{"compound": "L10 NiCu", "space_group": "P4/mmm", "system": "-1.6% biaxial strain in the (001) plane", "method": "DFT-PBEsol", "remark": "doubtful", "DOS within ~0.2 eV of E_F [states/eV per atom]": 1.083}
{"compound": "CuBS₂", "space_group": "I4̄2d", "method": "DFT-PBEsol", "static dielectric constant ε_0": 9.7}
{"compound": "InGaS₃", "space_group": "Cm", "system": "on the lattice of InGaSe3", "method": "DFT (LDA)", "remark": "doubtful: the gap is so narrow that the bands may be inverted", "harmonic average of the effective mass of holes over crystal directions [m₀]": 1.454}
{"compound": "ordered Mg₀.₅Zn₀.₅Se", "space_group": "Cm", "method": "MACE-MPA-0 (machine-learned potential)", "polycrystalline shear modulus in the Voigt-Reuss-Hill approximation [GPa]": 19.61, "VRH-averaged elastic modulus E [GPa]": 51.94}
{"compound": "Mn₂Au₃Ni₃", "space_group": "P4̄m2", "method": "MACE-MPA-0 (machine-learned potential)", "atomic volume [Å³ per atom]": 14.4}
{"compound": "Pb₅SnS₃Se₃", "space_group": "Cm", "method": "DFT-PBEsol", "ΔH_f [eV atom⁻¹]": -0.52}
{"compound": "ZrVN₂", "space_group": "R3̄m", "method": "DFT-PBEsol", "DOS within ~0.2 eV of E_F [states/eV per atom]": 0.485, "mean Fermi velocity ⟨v_F⟩ [10⁵ m/s]": 4.501}
{"compound": "ordered AlP₀.₅As₀.₂₅Sb₀.₂₅", "space_group": "Pmm2", "system": "at 4 GPa", "method": "DFT-PBEsol", "frequency of the lowest Γ-point optical mode (negative values denote imaginary frequencies) [cm-1]": 60.69}